DFT results

## polar o-HfO$_{2}$ with 18.8% of the cations replaced by Sn, zero stress, single Hf$_{26}$Sn$_{6}$O$_{64}$ SQS, single domain, axis 1 ∥ long axis, axis 3 ∥ P (fluorite reference)
r²SCAN results
remark: not checked against measurements; uncertain, as one strain is very soft
piezoelectric constant d33: -6.4 pm/V
piezoelectric constant d31: -23.3 pm/V
piezoelectric constant d32: 0.5 pm/V
piezoelectric constant d15: -12.5 pm/V
piezoelectric constant d24: 2.9 pm/V

## wurtzite GaN co-doped with Li (12.5% of cation sites) and Zr (25% of cation sites), fully relaxed, single Ga$_{30}$Zr$_{12}$Li$_{6}$N$_{48}$ SQS, single domain
HSE06 results
remark: the same calculation in r2SCAN+rVV10 missed its lab check
piezoelectric constant d33: 29.7 pm/V
piezoelectric constant d31: -9.6 pm/V
piezoelectric constant d15: -2.4 pm/V
piezoelectric constant d33,f of a clamped film (along c): 17.43 pm/V